formula & system & functional & remark & overall activation energy (maximum energy rise from any state to any later state, desorption included) [eV] \\
\hline
amorphous SiO2 with a surface OH density of 4.1 nm⁻² & etch step (*O)SiF3 + HF(g) + MeOH(g) → *OH + CH3OH(g) + SiF4(g) (HF breaking the last Si-O back bond, with MeOH as the proton's relay; once the site has reacted with 2 HF), at the Si that starts bonded to F at 1.56, F at 1.57, F at 1.57 and O at 1.60 Å, whose 1.60 Å bond breaks, 1.45 nm² cell & RPBE//r²SCAN+rVV10 & r2SCAN+rVV10 missed its lab check on barriers; a better way to the gas may need less; a higher saddle may lie on the way; a lower path may exist; one patch of a glass that a learned potential made; one site of one small amorphous model; the saddle covers only a later part of the step; the surface is metastable, as it has a lower form & 0.82 \\